Calculated properties

r2SCAN meta-GGA run on InAlO3 [R-3c] finished: m_e* = 0.31 m_e
RPBE run on lead hafnium oxide (PbHfO3) [Pm-3m], constrained to the PbTiO3 lattice finished: m_e* = 0.26 m_e
GGA-PBEsol run on BaHg2Si2S7 [Pc] finished: m_e* = 0.42 m_e
PBE+D3(BJ) run on LiYPCl [R3m], (0001) in-plane biaxial strain of +2.25% finished: m_e* = 0.85 m_e
revPBE+D3(BJ) run on KBa4P3O [I4/mcm] finished: m_e* = 0.79 m_e
GGA-PBEsol run on magnesium zinc oxide (MgZnO2) [P-4m2], (001) in-plane biaxial strain of +1.2% finished: m_e* = 0.26 m_e
GGA-PBEsol run on barium zirconium tin oxide (Ba2ZrSnO6) [C2/m], constrained to the Pb2ZrSnO6 lattice finished: m_e* = 0.40 m_e
DFT-LDA run on Ge4SSe3 [Pm], under an applied pressure of 1 GPa finished: m_e* = 0.20 m_e
LAK run on GaAlBN3 [P3m1], under an applied pressure of 9 GPa finished: m_e* = 0.41 m_e
DFT-LDA run on scandium indium nitride (ScInN2) [Pmn21], +2.4% uniaxial strain parallel to [001] finished: m_e* = 0.36 m_e
revPBE run on TiSiO4 [F-43m] finished: m_e* = 3.81 m_e
GGA-PBE run on chalcopyrite CuAlSe2 [I-42d] finished: m_e* = 0.11 m_e